crystal, symmetry, method, highest Γ-point phonon frequency of the simulation cell [cm^-1]
TiZrCa2O6, "Fm-3m, #225", DFT (r2SCAN), 898.5